Simulation summary

formula  system  theory  shortest bond length from Ce to the ligand's carboxyl O [Å]  longest bond length from Ce to the ligand's carboxyl O [Å]  bond length from Ce to the ligand's alcohol OH [Å]  shortest bond length from Ce to water [Å]  longest bond length from Ce to water [Å]
aqueous [Ce(C6H6O7)(H2O)6]⁺  capped square antiprismatic, doublet, ligand bound by 1 alcohol OH and 2 carboxyl O, protonated at carboxyl O and coordinated alcohol O; ligand, in any protonation state: citrate  B3LYP-D4/C-PCM with no outer waters  2.415  2.438  2.617  2.609  2.671